Q: What does r²SCAN+rVV10 give for one H2O molecule in GeO2 in the amorphous state (at one cell's bottleneck, in a ring of 9 Ge and 9 O atoms, centred 2.26 Å from the nearest atom of the undisturbed glass, closest contact H to O 1.86 Å, at the transition state) (remark: a learned potential made the glass; a lower path may be missing)?
A: The net charge of the molecule from Bader analysis is 0.01 e, the greatest distance between bonded atoms of the molecule is 0.974 Å, the displacement of the most displaced atom of the amorphous host is 0.37 Å and the glass strain energy is 0.29 eV.

Q: What does r²SCAN+rVV10 give for one N2 molecule in CaMgSi2O6 in the amorphous state (solute at rest in its lowest-energy site in one amorphous cell, centred 1.94 Å from the nearest atom of the solute-free host, minimum solute–host separation r(N–Mg) = 2.33 Å) (remark: a learned potential made the glass; bonds of the glass change)?
A: The net charge of the molecule from Bader analysis is -0.10 e, the bond length r of the molecule is 1.112 Å, the displacement of the most displaced atom of the amorphous host is 0.83 Å and the glass strain energy is 0.44 eV.

Task: estimate the r²SCAN+rVV10 result for one NH3 molecule in borosilicate glass with a 4:15 molar ratio of boron to silicon (model composition Si30B8O72) (solute at rest in its lowest-energy site in one amorphous cell, centred 2.13 Å from the nearest atom of the solute-free host, minimum solute–host separation r(N–B) = 1.64 Å) (remark: the glass is a bond-switching model).
Answer: net charge of the molecule from Bader analysis 0.06 e, greatest distance between bonded atoms of the molecule 1.026 Å, displacement of the most displaced atom of the amorphous host 0.43 Å and glass strain energy 1.45 eV

Q: What does r²SCAN+rVV10 give for one CO2 molecule in GeSe2 in the amorphous state (single-cell bottleneck, center-to-nearest-atom distance 2.28 Å in the pristine glass, closest approach 3.00 Å between O and Se, evaluated at the transition state) (remark: a learned potential made the glass)?
A: The net charge of the molecule from Bader analysis is -0.11 e, the greatest distance between bonded atoms of the molecule is 1.169 Å, the displacement of the most displaced atom of the amorphous host is 0.79 Å and the glass strain energy is 0.45 eV.

Task: estimate the r²SCAN+rVV10 result for one N2 molecule in Y2O3 in the amorphous state (solute at rest in its lowest-energy site in one amorphous cell, centred 1.04 Å from the nearest atom of the solute-free host, minimum solute–host separation r(N–Y) = 2.46 Å) (remark: a learned potential made the glass; bonds of the glass change).
Answer: net charge of the molecule from Bader analysis -0.19 e, bond length r of the molecule 1.114 Å, displacement of the most displaced atom of the amorphous host 1.93 Å and glass strain energy 0.20 eV

Q: What does r²SCAN+rVV10 give for one NO molecule in amorphous SiO2 of low density (at one cell's lowest site, centred 3.03 Å from the nearest atom of the undisturbed glass, closest contact N to O 2.90 Å, at rest) (remark: the glass is a bond-switching model; the search can miss sites where the gas takes an electron or reacts)?
A: The net charge of the molecule from Bader analysis is -0.01 e, the integrated spin density on the molecule divided by the free-molecule value is 0.99, the bond length r of the molecule is 1.165 Å, the displacement of the most displaced atom of the amorphous host is 0.06 Å and the glass strain energy is 0.00 eV.

Task: estimate the r²SCAN+rVV10 result for one N2 molecule in Al3O3N in the amorphous state (solute at rest in its lowest-energy site in one amorphous cell, centred 2.53 Å from the nearest atom of the solute-free host, minimum solute–host separation r(N–O) = 2.59 Å) (remark: a learned potential made the glass; bonds of the glass change; for the intact gas, which may also react with the glass).
Answer: net charge of the molecule from Bader analysis -0.10 e, bond length r of the molecule 1.114 Å, displacement of the most displaced atom of the amorphous host 0.78 Å, glass strain energy 0.46 eV and host distortion energy retained after the gas is removed 0.23 eV

Q: What does r²SCAN+rVV10 give for one H2 molecule in amorphous Zr2Al2O7 (at one cell's bottleneck, in a ring of 3 Al, 1 Zr and 4 O atoms, centred 1.64 Å from the nearest atom of the undisturbed glass, closest contact H to O 1.76 Å, at the transition state) (remark: a learned potential made the glass; for the intact gas, which may also react with the glass; a lower path may be missing)?
A: The net charge of the molecule from Bader analysis is -0.06 e, the bond length r of the molecule is 0.759 Å, the displacement of the most displaced atom of the amorphous host is 0.51 Å and the glass strain energy is 0.78 eV.